First-principles data

Calculations on the Be-S pair (BeAl–SN) in wurtzite AlN (P6_3mc) (charge +1, spin 1/2, about Cs symmetry, nucleus: Al with 4 N at 1.89 to 1.90 Å, 1.9 Å from the atom with the most spin) with HSE06 hybrid DFT yield a quadrupole coupling eQVzz/h of ²⁷Al of 3.36 MHz, a field-gradient asymmetry η of 0.28, a net spin on the atom (in its Voronoi cell) of -0.004 electrons, a net s spin on the atom (in its PAW sphere) of -0.003 electrons, a net p spin on the atom (in its PAW sphere) of -0.005 electrons and a net d spin on the atom (in its PAW sphere) of 0.003 electrons.

Calculations on the band of the Mo-O stretch of O bonded to Mo (one mode per cell) at the reacting site after the step O-MoO2Cl* + H2O → O-MoO2(OH)* + HCl (earlier: MoO2Cl2 binds at O-H and loses Cl as HCl) on amorphous InGaZnO4 with 6.9 OH per nm² (1.2 nm² cell) with r2SCAN+rVV10 (remark: such values missed their lab check in r2SCAN+rVV10; one small patch, and a learned potential made the glass; the product may have lower forms) yield a harmonic wavenumber of 976 cm-1 and a harmonic wavenumber with D in place of H of 977 cm-1.